Calculated properties

compound	space group	case	method	remark	result
the reaction cyclo[C(CH)CHCHCHCH]* → cyclo[C(C)CHCHCHCH]* + H* on Ru(0001)	-	-	rev-vdW-DF2	-	C-H bond length in the transition state (breaking bond) 1.60 Å; imaginary frequency of the transition state (magnitude, rigid slab) 829 cm⁻¹; total net Bader charge of the adsorbed species in the TS geometry -0.76 e; ZPE correction to Ea,fwd -0.12 eV
zinc blende GeSi	F-43m	Ga_Si center, modeled as ordered, q = -1 defects at 1E20/cm³, no phonon scattering by electrons or holes	PBEsol (partly with r²SCAN force constants) + T-matrix and Boltzmann transport	the same calculation in r2SCAN missed its lab check on dopants that give free carriers; the real, disordered material conducts heat much less well	lattice thermal conductivity at 300 K with defect scattering from the mass difference only 81.5 W m⁻¹ K⁻¹; lattice thermal conductivity at 300 K with defect scattering from force-constant changes only 90.8 W m⁻¹ K⁻¹
CaPd2As2	I4/mmm	r2SCAN structure	HSE06	-	⟨vF⟩ 8.39 ×10⁵ m/s
monoclinic ZrO2	-	F_O-V_O, energetically preferred configuration in each charge state	DD-r²SCAN	not checked against measurements	min eig(Pij), elastic dipole tensor, q = +1, EF − E_VBM = 0 (positive for expansion) -4.6 eV; intermediate principal double-force moment of the defect (elastic dipole, positive = expansive), charge +1, Fermi level at the top of the valence band 0.1 eV; highest principal component of the elastic dipole tensor, P_max (charge state +1, Fermi level at the valence band maximum, positive for expansion of the host) 2.4 eV